{"compound": "H transfer to the surface (Si2H6* → SiH3SiH2* + H*) on the Si-terminated TaSi2(10-12) slab with a preadsorbed I layer of 6.5 atoms nm⁻²", "system": "1.53 nm² cell", "method": "r2SCAN+rVV10//rev-vdW-DF2", "remark": "the same calculation in rev-vdW-DF2 missed its lab check on clean surfaces' barriers; the surface itself rearranges; an adsorbed state may be short-lived; the layer rearranges into a higher form than its reference, and a lower one may exist; the search may have missed a lower arrangement of the layer", "Ea from the adsorbed reactant [eV]": 1.30, "reverse barrier referenced to the products adsorbed separately [eV]": 0.36}
{"compound": "B(ads) on Ru(0001) predosed with B to 23.6 atoms per nm²", "system": "1.02 nm² cell", "method": "optB88-vdW//rev-vdW-DF2", "remark": "the same calculation in rev-vdW-DF2 missed its lab check on clean surfaces; the surface itself rearranges; the layer has a lower arrangement that the search missed; the search may have missed a lower arrangement of the layer", "energy of formation from BH3(g) and H2(g) [eV]": -0.68, "shift in adsorption energy vs. the clean surface (positive if weaker) [eV]": 0.37}
{"compound": "O_N at a two-Si-backed N dangling-bond site near the interface of Si3N4 with the polar faces of Al0.25Ga0.75N", "system": "1.8 Å into the amorphous Si3N4 from interface 2, the N face, (000-1), of Al0.25Ga0.75N against Si3N4", "method": "HISS", "remark": "one site in one model; a metastable level in HSE06; a nearby site is lower; a lower state of another sort isn't counted; the defect moves or rebonds away from this site; the same calculation in HSE06 missed its lab check", "ε(-1/-2) − E_VBM, Al0.25Ga0.75N [eV]": 2.83}
{"compound": "Ti substituting for Mo at the coincidence interface of tetragonal MoSi2(110) with Si-terminated 3C-SiC(111)", "system": "one solute atom per 0.71 nm², matched at 4:9 surface cells, rotated by 0.1°, SiC strained by -2% and -2.3%", "method": "RPBE", "remark": "the same calculation in r2SCAN missed its lab check; an idealized interface, with no sites tried inside the SiC", "Rice-Wang strengthening energy per solute atom (positive = strengthening, negative = embrittling), solute remaining on the MoSi2 surface [eV]": 0.04}
{"compound": "elementary step CH2CHCH2* → CH2CCH2* + H* on NiSi2(111) (Si termination) with CH3 pre-adsorbed at 5.2 per nm²", "system": "1.15 nm² cell", "method": "rev-vdW-DF2", "remark": "not checked against measurements", "reaction energy E_rxn, non-interacting separate adsorbates [eV]": 0.29}
{"compound": "Si-N bond scission by aqueous HF in Si(NH2)3-NH2 (a model cluster for Si3N4)", "system": "4 further explicit waters, etchant at 1 mol/L, an alternative to the lowest path found, associative path", "method": "LC-ωPBE-D3(BJ)/SMD//B3LYP-D4", "remark": "this method missed its lab check; ωB97M-V's Si-N barriers are far below those from measured etch rates", "Gibbs free energy barrier at 25 °C (largest rise from the reactants or any preceding minimum) [kJ/mol]": 27.6}
{"compound": "CuCl bulk phase", "space_group": "F-43m", "system": "etch reaction CuCl(s) + PMe3(g) → CuCl(PMe3)(g)", "method": "r2SCAN+rVV10", "overall reaction energy per atom removed [eV]": -0.01}
{"compound": "titanium silicide (TiSi2)", "space_group": "Fddd, No. 70", "system": "chromium substitutional on silicon", "method": "RPBE on r2SCAN geometries", "Cr magnetic moment [μ_B]": 1.90}
{"compound": "amorphous multicomponent oxide with In, Ga and Zn cations in a mole ratio of 2:1:3", "system": "O atom (bonded to 1 In and 2 Zn; to 1 In, 1 Ga and 2 Zn without the defect; 3.53 Å from the defect) at an O vacancy holding one H (charge -1; as H on metal; the missing O was bonded to 2 In and 1 Ga; nearest metals In at 1.9 Å, Ga at 1.9 Å, In at 2.4 Å, Zn at 2.6 Å and Zn at 3.3 Å)", "method": "LAK on r2SCAN geometries", "remark": "such values missed their lab check; a learned potential made the glass; it may ionize in a larger cell; metals trap two of the electrons, and in HSE06 such forms are almost never as stable as charge +1", "¹⁷O quadrupolar coupling constant C_Q [MHz]": -4.26}
{"compound": "interstitial H in amorphous In-Al-Zn oxide (In:Al:Zn = 3:1:2)", "system": "mean over O sites bonded to 1 In + 3 Zn", "method": "r2SCAN meta-GGA", "remark": "a learned potential made the glass; not checked against measurements", "energy relative to the mean O site, charge state +1 [eV]": -0.22}
{"compound": "hafnium boride (HfB2)", "space_group": "P6/mmm, No. 191", "system": "osmium substitutional on hafnium, rich limits set by the pure elements or spontaneous vacancies, ignoring other compounds", "method": "RPBE on r2SCAN geometries", "remark": "not checked against measurements; may not be converged with the cell's size", "heat of solution of bulk osmium at the Hf-rich limit [eV]": 5.08, "heat of solution of bulk osmium at the B-rich limit [eV]": 2.14}
{"compound": "Re", "space_group": "P6_3/mmc, No. 194", "system": "C_{i} diffusion", "method": "PBEsol on rescaled r2SCAN geometries", "remark": "the same calculation in r2SCAN missed its lab check on diffusivities", "classical (001) in-plane migration barrier (no ZPE) [eV]": 2.60, "energy barrier to diffusion parallel to the (001) plane with zero-point vibrational energy from r2SCAN [eV]": 2.56}